Computed values

1. (101)-oriented tetragonal Pd3Mo2 surface in I4/mmm, no. 139, 8.1 Å thick layer: DFT-PBEsol density of states within about 0.2 eV of the Fermi level 1.044 states/eV per atom
2. Ba2Cu4Zn5 in C2/m, (001) surface, 18.7 Å film: BLYP density of states within about 0.2 eV of the Fermi level 0.476 states/eV per atom
3. (110)-oriented tetragonal ZnScLa2 surface in P4mm, no. 99, 5.0 Å thick layer: r²SCAN+SOC density of states within about 0.2 eV of the Fermi level 1.202 states/eV per atom
4. TaPd2 in Immm, (010) surface, 7.7 Å film: rev-vdW-DF2 density of states within about 0.2 eV of the Fermi level 0.816 states/eV per atom
5. (11-20)-oriented trigonal Al2NbHf3C2 surface in P3m1, no. 156, 8.0 Å thick layer: hybrid DFT (HSE06) density of states within about 0.2 eV of the Fermi level 0.397 states/eV per atom
6. (010)-oriented orthorhombic W2GeSi3 surface in Immm, no. 71, 4.0 Å thick layer: DFT (r2SCAN) density of states within about 0.2 eV of the Fermi level 0.959 states/eV per atom
7. (100)-oriented tetragonal Al2Co2Ti surface in I4mm, no. 107, 11.2 Å thick layer: DFT-PBEsol density of states within about 0.2 eV of the Fermi level 0.881 states/eV per atom, spin polarisation near the Fermi level -6.51 %, largest spin moment on one atom 1.274 μB
8. (010)-oriented orthorhombic Mo2V surface in Cmcm, no. 63, 13.0 Å thick layer: r²SCAN+SOC density of states within about 0.2 eV of the Fermi level 0.687 states/eV per atom
9. (101)-oriented tetragonal Rh4Sc5La surface in P4/mmm, no. 123, 12.6 Å thick layer: DFT-PBEsol (remark: doubtful) density of states within about 0.2 eV of the Fermi level 0.692 states/eV per atom
10. hexagonal LiC12 in P6/mmm, no. 191, 2D slab, 3L: r²SCAN+D4 density of states within about 0.2 eV of the Fermi level 0.133 states/eV per atom
11. Y5Ru4Ni in P4/mmm, (101) surface, 13.2 Å film: DFT (r2SCAN) density of states within about 0.2 eV of the Fermi level 0.625 states/eV per atom
12. (11-20)-oriented trigonal VTaN surface in P3m1, no. 156, 6.0 Å thick layer: r²SCAN+SOC density of states within about 0.2 eV of the Fermi level 0.793 states/eV per atom
13. (110)-oriented tetragonal Ga4Rh5Ti surface in P4/mmm, no. 123, 6.2 Å thick layer: r²SCAN+SOC density of states within about 0.2 eV of the Fermi level 0.573 states/eV per atom
14. SrCa2Mg2Ga2 in R-3m, (11-20) surface, 12.1 Å film: DFT (r2SCAN) density of states within about 0.2 eV of the Fermi level 0.567 states/eV per atom
15. (110)-oriented tetragonal Pt5Fe surface in P4/mmm, no. 123, 7.7 Å thick layer: SCAN+rVV10 (remark: doubtful) density of states within about 0.2 eV of the Fermi level 0.980 states/eV per atom
16. FeCoNi4 in Pmm2, (110) surface, 6.0 Å film: r²SCAN+rVV10 density of states within about 0.2 eV of the Fermi level 0.862 states/eV per atom, largest spin moment on one atom 3.192 μB